r2SCAN meta-GGA predicts that SrAg$_2$S$_2$ [I4$_1$/amd, #141] (+1% [110] uniaxial strain) has a min. optical phonon freq. at Γ (imag. as negative) of 10.78 cm⁻¹. r2SCAN meta-GGA predicts that LaRu$_2$SiAs [I4mm, #107] (+0.5% equibiaxial strain in (001)) (remark: without LO-TO splitting) has a highest Γ-point phonon frequency of 367 cm⁻¹.